DFT results

r²SCAN run on NiPd3Pt4Sn4 (space group Cm) finished: mean distance from Pd to its 11 nearest neighbours = 2.911 Å, mean distance from Ni to its 11 nearest neighbours = 2.883 Å